DFT results

Nb3Ti5 (011) in Pmm2; the study of adsorption in HSE06+D4 (starting from r2SCAN's structures) (remark: on one of two sides that nearly tie); adsorption energy of H by HSE06+D4: -1.173 eV
pyrite-type Bi2Pt (210); r2SCAN; work function: 4.3 eV
AuBaGeZn2 (103) in I4mm; r2SCAN (remark: on the second side of (103), N next to Ba, H to Ba and Ge); barrier to splitting adsorbed NH3 in r2SCAN: 1.20 eV; barrier to splitting gaseous NH3 in r2SCAN: 0.58 eV; transition-state energy for splitting NH3 in r2SCAN: 0.577 eV
IrNiO4 in P2/c; r2SCAN (remark: with spin-orbit coupling); energy above competing phases: 55 meV/atom
BiBr4Li in P2/c; r2SCAN; volume: 30 Å³ per atom
Ge2O6Si (110) in Ibam; r2SCAN; surface energy: 1.1 J/m²
Ge3Se2Te in P-3m1; HSE06; calculated band gap: 0.0 eV
LiMg6O8Sc in Fm-3m; r2SCAN; energy of formation: -3.0 eV per atom
Cu3O19Ta7 in P63/m; r2SCAN, without spin-orbit coupling, over all directions; mean electron mass: 0.75 electron masses
Sc3AlO6 in R-3; r2SCAN; Debye mean of the sound speeds: 5.48 km/s; highest sound speed in any direction: 9.65 km/s; lowest sound speed in any direction: 4.45 km/s; acoustic impedance of a polycrystal: 35.4 MRayl; least lattice thermal conductivity at 300 K by Cahill's model: 1.50 W/(m K)
O3Sn2 in R-3; rev-vdW-DF2; density: 5.46 g/cm³; energy above competing phases: 43 meV/atom
Pb2Pt in I4/mcm; r2SCAN; volume: 24 Å³ per atom